Computed values

zinc-blende GaAs, complex of antisite Ga on the As sublattice and a H interstitial, charge 0, spin 1/2, about Cs symmetry, nucleus: As with 4 Ga at 2.44 to 2.47 Å, 3.95 Å from the atom with the most spin, mean of 2 alike by PBEsol on HSE06 geometries → N↑ − N↓ in the atom's Voronoi cell 0.036 electrons
HfZrO4 (space group Pc), complex of a La atom occupying a Hf lattice site and an O vacancy, polar orthorhombic phase, Hf and Zr in alternate (001) planes, charge +2, spin 1/2, on the O site with 2 Hf and 1 Zr at a mean 2.11 Å, about C1 symmetry, nucleus: Hf with 7 O at 2.09 to 2.20 Å, 2.14 Å from the atom with the most spin by PBEsol on HSE06 geometries (remark: the defect's images may have set the spin's place) → N↑ − N↓ in the atom's Voronoi cell -0.007 electrons
monoclinic HfO2 (space group P21/c), Mg on Hf's site next to W on Hf's site, charge -1, spin 1/2, about C1 symmetry, nucleus: Hf with 7 O at 2.04 to 2.23 Å, 3.42 Å from the atom with the most spin by r2SCAN on HSE06 geometries → N↑ − N↓ in the atom's Voronoi cell 0.005 electrons
diamond cubic Si, complex of substitutional Au and a Li interstitial, charge -1, spin 1/2, about C1 symmetry, nucleus: Si with 3 Si at 2.34 to 2.37 Å, 1 Au at 2.44 Å and 1 Li at 2.71 Å, with the most spin by r2SCAN on HSE06 geometries → N↑ − N↓ in the atom's Voronoi cell 0.242 electrons
4H-SiC, complex of an Al atom occupying a Si lattice site and a B atom occupying a C lattice site, 4H polytype, charge +1, spin 1/2, on the hexagonal site of Si and the quasi-cubic site of C, about Cs symmetry, nucleus: Si with 4 C at 1.88 to 1.89 Å, 4.74 Å from the atom with the most spin, mean of 2 alike by PBEsol on HSE06 geometries (remark: this charge is never the stable one; probably depends on the cell's size) → N↑ − N↓ in the atom's Voronoi cell 0.007 electrons
monoclinic ZrO2 (space group P21/c), Al on Zr's site next to Cl on O's site, charge -1, spin 1/2, on the O site with 3 Zr at a mean 2.09 Å, about C1 symmetry, nucleus: Zr with 7 O at 2.07 to 2.27 Å, 3.19 Å from the atom with the most spin by r2SCAN on HSE06 geometries → N↑ − N↓ in the atom's Voronoi cell 0.170 electrons
periclase (MgO), Zr atom occupying a Mg lattice site, charge 0, spin 1, about D4h symmetry, nucleus: Zr with 6 O at 2.21 to 2.28 Å, part of the defect and with the most spin by HSE06 → N↑ − N↓ in the atom's Voronoi cell 1.308 electrons, PAW-sphere s spin population of the atom 0.096 electrons, PAW-sphere p spin population of the atom -0.007 electrons, d-projected spin magnetization within the atom's PAW sphere 0.962 electrons, f-projected spin magnetization within the atom's PAW sphere 0.001 electrons
alpha-Ge, complex of substitutional S and substitutional Si, at the measured lattice, charge +1, spin 1/2, about Cs symmetry, nucleus: Ge with 4 Ge at 2.42 to 2.44 Å, 2.42 Å from the atom with the most spin by r2SCAN on HSE06 geometries → N↑ − N↓ in the atom's Voronoi cell 0.035 electrons
hexagonal La2O3, Co atom occupying a La lattice site, charge 0, spin 2, about Cs symmetry, nucleus: La with 7 O at 2.36 to 2.73 Å, 3.9 Å from the atom with the most spin, mean of 2 alike by DD-PBE0 on HSE06 geometries → N↑ − N↓ in the atom's Voronoi cell 0.004 electrons
beta-Si3N4 (space group P63/m), vanadium (V, which isn't a vacancy) on Si's site, charge -1, spin 1, about Cs symmetry, nucleus: N with 2 Si at 1.69 Å and 1 V at 1.94 Å, 1.94 Å from the atom with the most spin by r2SCAN on HSE06 geometries → N↑ − N↓ in the atom's Voronoi cell 0.030 electrons